HSE06 gives a sheet of SnPtSSe3 (space group Pm) (2 layers) (remark: doubtful) an E_vac − E_VBM of 5.81 eV.
PBEsol gives MgHg3S4 (space group P3m1) a bulk modulus K of 59 GPa.
PBE predicts that In3AlGa2N6 (space group C2/m) has a mean interatomic distance between aluminum and its 6 nearest neighbouring atoms of 2.122 Å and a mean interatomic distance between gallium and its 6 nearest neighbouring atoms of 2.172 Å.
PBEsol gives PtNiGeSi (space group Pmn21) an electronic density of states at the Fermi level N(EF) of 0.308 states/eV per atom.
PBE+D3(BJ) gives Bi-site Cr (site 1 of 2) in Bi2Se3 (space group Pnma) (with 12.5% chromium) a net spin magnetisation per cell of 3 μB and a maximum site-projected spin moment of 3.049 μB.
PBEsol predicts that TaMoN2 (space group P-3m1) (remark: without LO-TO splitting) has a maximum zone-center phonon frequency (no LO-TO splitting) of 602 cm^-1.
MACE-MPA-0 (machine-learned potential) predicts that the (100) surface of Ti2NiSn (space group Ama2) (6.8 Å film) has a γ_surf of 1.29 J m⁻².
PET-OMat-S (machine-learned potential) gives Pb2Si2Ge3C (space group Fmm2) (remark: doubtful: the cell and its end members may not have kept one structure) an E_mix (ref. PbSiGe2 and PbSiC2, both P-4m2) of 57.89 meV atom⁻¹.
PBEsol gives the HfTiO4(100) surface (space group Pmn21) (t_film = 5.9 Å) a CBM depth below vacuum of 3.54 eV.
PBE+D3 gives Mg2SiGeO6 (space group R3) a conduction-band effective mass of 0.43 m_0.
PBEsol gives InGa3AlBP6 (space group P1) a ΔEf of -0.32 eV/atom.
PET-OMAD-S (machine-learned potential) predicts that Te-site P in 1T-PtTe2 (1 out of 18) has an energy of substitution of 0.45 eV.
MACE-MPA-0 (machine-learned potential) gives Al2NP (space group R-3m) a Voigt–Reuss–Hill shear modulus of 35.35 GPa, a VRH-averaged elastic modulus E of 96.20 GPa, an elastic stiffness coefficient c11 of 146.3 GPa, an elastic stiffness coefficient c12 of 104.3 GPa, an elastic stiffness coefficient c13 of 74.85 GPa and an elastic stiffness coefficient c33 of 248.8 GPa.
LDA predicts that a neutral H interstitial in Al2Ni (space group P-3m1) (27 atoms/cell) has a density of states within about 0.4 eV of the Fermi energy of 0.412 states/eV per atom.
PBE predicts that a neutral Ga-on-Al antisite in GaAlPSb (space group R3m) (28 atoms/cell) has a density of states within about 0.4 eV of the Fermi energy of 0.054 states/eV per atom.
rev-vdW-DF2 gives the Ti3CN2(010) surface (space group Cmmm) (t_film = 12.7 Å) a work function φ of 3.73 eV.
SevenNet-0 (machine-learned potential) predicts that Y3InP2N2 (space group P4/mmm) has a cell volume per atom of 19.2 Å^3/atom.
LDA gives the CoAlO3(0001) surface (space group R-3) (t_film = 8.6 Å) an E_vac − E_VBM of 6.50 eV.
PBE gives the Co3Ge2(11-20) surface (space group P-6m2) (t_film = 3.9 Å) a γ_surf of 1.30 J m⁻².
PBEsol predicts that the LaSbO4(001) surface (space group Pbcn) (t_film = 7.7 Å) has an average nearest-neighbor distance of 2.009 Å, a separation of the film's two opposite outermost atomic planes of 7.026 Å and a minimum nearest-neighbour distance of 1.912 Å.
PBEsol gives the EuFe2As2(101) surface (space group I4/mmm) (t_film = 7.4 Å) a density of states within about 0.2 eV of the Fermi energy of 1.590 states/eV per atom, a spin polarization around the Fermi energy of 29.02 % and a maximum site-projected spin moment of 6.644 μB.
LDA gives N substituting for O (next to 2 Cd and 4 Mg) in Mg2CdZnO4 (space group P4/mmm) (1 in 16) (remark: doubtful: it includes the strain energy of another functional's geometry) an energy of substitution of 4.61 eV.
HSE06 predicts that the rock-salt MgSe(110) surface (t_film = 5.8 Å) has an E_vac − E_VBM of 5.04 eV.
r²SCAN+rVV10 predicts that Ca3PbI8 (space group P-3m1) has a cell volume per atom of 40.8 Å^3/atom.